Simulation summary

Q: What does DFT (PBEsol) give for PtAg (space group R-3m) (+1% biaxial strain in the (0001) plane)?
A: The mean atomic volume is 15.8 Å³/atom.

Q: What does HSE06 hybrid DFT give for Ga2AlIn5PAs7 (space group Pm) (-3% biaxial strain parallel to (100))?
A: The computed bandgap is 0.87 eV.